{"compound": "ThYN2", "space_group": "I4_1/amd, #141", "system": "(100) facet", "method": "r2SCAN meta-GGA", "surface energy [J/m²]": 1.17}
{"compound": "monoclinic Sm2O3", "method": "r2SCAN meta-GGA", "remark": "4f moments left out", "net magnetic moment [μB per atom]": 0.00}
{"compound": "Pt3Ge", "space_group": "I4/mcm, #140", "method": "r2SCAN meta-GGA", "density [g/cm³]": 17.88, "energy above competing phases [meV/atom]": 13, "cohesive energy [eV/atom]": 5.54, "states at Fermi level [per eV per atom]": 0.17}
{"compound": "Sc2Ra2O5", "space_group": "I4/mmm, #139", "system": "spin-paired calculation", "method": "r2SCAN meta-GGA", "volume [Å³ per atom]": 16.9}
{"compound": "Ni2ScEr2", "space_group": "I4/mmm, #139", "method": "r2SCAN meta-GGA", "remark": "4f moments left out", "net magnetic moment [μB per atom]": 0.00}
{"compound": "Au2Pd11Mg10", "space_group": "I4/mmm, #139", "system": "(001) facet", "method": "r2SCAN meta-GGA", "surface energy [J/m²]": 1.16}
{"compound": "TaMgN2", "space_group": "P6_3/mmc, #194", "method": "r2SCAN meta-GGA", "calculated band gap [eV]": 0.00}
{"compound": "CeLa2O5", "space_group": "R-3m, #166", "method": "r2SCAN meta-GGA", "net magnetic moment [μB per atom]": 0.00}
{"compound": "IrSi2", "space_group": "Cmce, #64", "method": "r2SCAN meta-GGA", "net magnetic moment [μB per atom]": 0.00}
{"compound": "CrLiGeO4", "space_group": "Imma, #74", "method": "r²SCAN+U", "largest atomic moment [μB]": 2.43, "magnetisation [T]": 0.00, "lead of parallel spins over the best other order [meV per magnetic atom]": -12}
{"compound": "MnBi2O6", "space_group": "P312, #149", "system": "neutral vacant O site (Va_O)", "method": "r²SCAN+U", "change of the net moment by a vacancy [μB]": 0.00}
{"compound": "GaZrAu2", "space_group": "Fm-3m, #225", "system": "(111) facet", "method": "r2SCAN meta-GGA", "work function [eV]": 4.87}
{"compound": "Pd2Pb2As", "space_group": "Cmc21", "method": "r²SCAN+rVV10", "net magnetic moment [μB per atom]": 0.00}
{"compound": "LiBe4AlN4", "space_group": "P-3m1", "method": "r2SCAN meta-GGA", "density [g/cm³]": 2.99, "energy above competing phases [meV/atom]": 48, "cohesive energy [eV/atom]": 5.14}
{"compound": "PbFCl-type SrBrF", "method": "r2SCAN meta-GGA", "calculated band gap [eV]": 5.86}
{"compound": "CaF2-type CoSi2", "method": "GGA-PBE", "net magnetic moment [μB per atom]": 0.00}